crystal & space group & case & method & remark & result \\
\hline
LiSr2RuO6 & Fm-3m & neutral Li-on-Ru antisite, 40-atom cell, from the pure elements & OFR2 & doubtful: it includes the strain energy of another functional's geometry & formation energy 7.53 eV \\
Sr2Si2S3O3 & #69 & - & LDA & - & near-Fermi-level density of states (DOS, window half-width ≈ 0.4 eV) 0.197 states/eV per atom \\